Calculated properties

At the TASK level, LaY4Cd5 in P4/mmm shows a DOS near E_F (about ±0.2 eV) of 0.679 states/eV per atom.